{"compound": "unsupported ultrathin film of rutile-phase TiO2 (P42/mnm) consisting of 4 cation planes parallel to (110)", "system": "clean film held at +2% biaxial lattice strain", "method": "PBEsol on r2SCAN+rVV10 geometries", "remark": "not checked against measurements; these methods wrongly put other TiO2 phases below rutile", "energy relative to the bulk rutile (P42/mnm) phase without strain [meV per cation]": 217.6, "energy of the equally strained crystal that it was cut from relative to the bulk rutile (P42/mnm) phase without strain [meV per cation]": 50.3}